DFT results

AgInTeSe (I212121), (101) facet, Te-terminated, with In beneath, from the bulk band edges / r²SCAN+rVV10 / electron affinity 4.9 eV
Ba8In8O19 (Cm), (110) surface, ending in Ba over O and InO, from the bulk band edges / DFT-r2SCAN / electron affinity 1.8 eV
HoHSe (P-6m2), (0001) surface, ending in half a plane of Se over HoH, from the bulk band edges / DFT-HSE06 (remark: 4f levels left out) / electron affinity 4.2 eV
Ba3Bi2(PO4)4 (C2/c), (20-1) facet, BiO-terminated, with 3 O beneath, from the bulk band edges / DFT-HSE06 / electron affinity 2.0 eV
PdF4 (Fdd2), (010) surface, ending in half a plane of F over half a plane of F and Pd, from the bulk band edges / DFT-r2SCAN (remark: The electron affinity lies outside the usual range, so it may be wrong) / electron affinity 9.7 eV
Aurivillius-phase Bi2W2O9 (Pbcn), (100) facet, terminated by a half-occupied layer of O, with O and W beneath, from the bulk band edges / DFT-r2SCAN / electron affinity 5.5 eV
Mg2CdSe3 (Cc), (33-1) facet, Mg2CdSe3-terminated, with Mg2CdSe3 beneath, from the bulk band edges / r²SCAN+rVV10 / electron affinity 4.0 eV
CsReO4 (Pnma), (001) surface, ending in 2 O over Cs, from the bulk band edges / DFT-r2SCAN / electron affinity 2.5 eV
Ho3GaS6 (Cmc21), (110) facet, S-terminated, with Ho, S and S beneath, from the bulk band edges / DFT-r2SCAN (remark: 4f levels left out) / electron affinity 3.6 eV
columbite CaNb2O6, (110) facet, O-terminated, with O and Nb beneath, from the bulk band edges / DFT-r2SCAN / electron affinity 3.6 eV
gamma-MnO2 (C2/m), (001) facet, O-terminated, with O and Mn beneath, from the bulk band edges / DFT-HSE06 / electron affinity 6.5 eV [measured: MnO2 (β, P42/mnm): electron affinity = 5.29 eV (pyrolytic, high vacuum after heat treatment)]
V2WO6 (P42/mnm), (100) surface, ending in 3 O over V2W, from the bulk band edges / r²SCAN+U / electron affinity 5.4 eV